When Ba₂ZrTiO₆ (#123) (+1% biaxial (100) strain at constant perpendicular cell length) is calculated with PBEsol, the energy relative to the unstrained cell is 3.107 meV/atom and the mean in-plane stress, positive in tension is 3.869 GPa. We ran PBE on ordered Si₀.₅Ge₀.₅ (#156) (under uniaxial strain of -1% in the [0001] direction) and found that its energy relative to the unstrained cell is 1.129 meV/atom and its uniaxial stress, positive in tension is -1.569 GPa. We ran PBE+D3 on Cd3BiPAs2 (P-6m2) and found that its density of states within about 0.2 eV of the Fermi level is 0.197 states/eV per atom. We ran PBEsol+SOC on a two-dimensional structure of ordered InSe₀.₅S₀.₅ (remark: doubtful) and found that its ionization energy is 6.23 eV. When Ba₃Al₂Sn₂ (#71) (biaxial ε∥ = +1.6%, (001) plane) is calculated with PET-OMat-S (machine-learned potential), the energy relative to the unstrained cell is 3.223 meV/atom and the mean in-plane stress, positive in tension is 0.913 GPa. When ZrAgZnC₂ (#119) (biaxial ε∥ = -0.8%, (001) plane) is calculated with PBE, the strain normal to the (001) plane is 0.581 %. When a sheet of GeBiSbS4 is calculated with LAK (remark: doubtful), the ionization energy is 6.06 eV. When CdZn4O5 (R3m) is calculated with MACE-MPA-0 (machine-learned potential), the shear modulus (Hill average) is 33.69 GPa, the Young's modulus (Hill average) is 92.11 GPa, the elastic constant C11 is 171.2 GPa, the elastic constant C12 is 86.03 GPa, the elastic constant C13 is 80.58 GPa and the elastic constant C33 is 204.8 GPa. When a two-dimensional structure of GeSnS₂Se₂ is calculated with PBEsol (remark: doubtful), the mean electron effective mass is 0.34 m_e. When ordered InSb₀.₅As₀.₅ (#115) is calculated with PBEsol, the density is 5.639 g/cm³, the mean distance to the nearest neighbour is 2.703 Å, the lattice constant a is 4.462 Å, the lattice constant c is 6.305 Å and the mean distance from the In site to its 4 nearest neighbours is 2.733 Å. When Fe8Co7Ni (P4/mmm) is calculated with PBE, the lattice constant a is 2.848 Å, the lattice constant c is 22.73 Å, the density is 8.270 g/cm³, the mean distance to the nearest neighbour is 2.461 Å, the shortest distance from Co to its first shell of neighbours is 2.450 Å and the longest distance from Co to its first shell of neighbours is 2.468 Å. We ran PBE+D3(BJ) on SnPtS₂Se₂ (#6) (remark: doubtful: the gap is so narrow that the bands may be inverted) and found that its hole mass (harmonic mean over directions) is 0.304 m_e. We ran PBEsol on SrCaZr₂O₆ (#123) (at the lattice parameters of SrCaTi₂O₆) and found that its mean distance to the nearest neighbour is 2.091 Å and its mean distance from the Zr site to its 6 nearest neighbours is 1.937 Å. When V₃Fe₂CoSn₃ (#190) is calculated with PBE, the largest spin moment on one atom is 1.690 μB. We ran PBEsol+D3(BJ) on AlBN2 (P3m1) and found that its volume is 8.1 Å³/atom. When K3TeF (Pm-3m) (-1.2% biaxial strain in the (001) plane) is calculated with PBE+D3(BJ), the hole mass (harmonic mean over directions) is 0.659 m_e, the energy relative to the unstrained cell is 1.449 meV/atom and the mean in-plane stress, positive in tension is -0.696 GPa.